PBEsol predicts that rhombohedral CsHS [R3m] has a mean high-frequency relative permittivity of 2.974, a n_∞ (orientational average) of 1.725 and a linear birefringence (e-ray index minus o-ray index) of -0.094.

HSE06 gives tetragonal GeBiO₂I [I4mm] a volume of 20.9 Å3/atom.

MACE-MPA-0 (machine-learned potential) predicts that Cs2PbI4 [C2/m] has a volume of 50.9 Å3/atom.

r²SCAN gives Cs2ZnSi [Cmcm] (remark: doubtful) a conduction-band effective mass of 0.49 m_e.